First-principles data

## Gd2BiO2(001) (I4/mmm)/Cu2HgSiTe4(001) (I-42m) interface
r²SCAN+rVV10 results
minimum atom–atom distance between film and substrate: 3.18 Å
interfacial dipole: -0.52 eV

## ScGe2(010) (Cmcm)/MgGeN2(010) (Pna2_1) interface
r²SCAN+rVV10 results
minimum atom–atom distance between film and substrate: 2.04 Å
interfacial dipole: -0.59 eV